Computed values

With hybrid DFT (HSE06), we obtain for an Al–O defect pair (Al_Y–O_i) in cubic O3Y2 in Ia-3 (in its lowest form at each charge) (remark: it may have changed its form; not checked against measurements) an Ev-referenced 0/-2 charge-state transition energy at +2% biaxial strain in the (001) plane, most favourable orientation of 2.234 eV.